{"compound": "amorphous InGaZnO4 (cooled at 270 K/ps)", "system": "O atom (neighbours Ga at 1.85 Å (which has 4 O), Ga at 1.96 Å (4 O), Zn at 2.00 Å (4 O); 2.29 Å from the defect) at an O vacancy (charge +2; the missing O was bonded to 1 In, 1 Ga and 1 Zn; nearest metals In at 1.9 Å, Zn at 2.0 Å, Ga at 2.5 Å, Ga at 3.1 Å and Ga at 3.3 Å)", "method": "LAK ΔSCF on r²SCAN geometries", "remark": "not checked against measurements; a learned potential made the glass; without the cell's charged background, about 0.2 eV higher per unit of positive charge", "O 1s binding energy relative to the average for oxygen in the defect-free film [eV]": 0.89}